DFT results

crystal & symmetry & case & functional & remark & result \\
\hline
Mg2Zn3Ga4 & #69 & cadmium replacing gallium, on 1 of 16 sublattice sites & HSE06 & - & density of states within about 0.4 eV of the Fermi level 0.297 states/eV per atom \\
LiNbO3-type MgTiO3 & - & germanium replacing titanium, on 1 of 8 sublattice sites & HSE06 & doubtful: it includes the strain energy of another functional's geometry & substitution energy 4.7 eV \\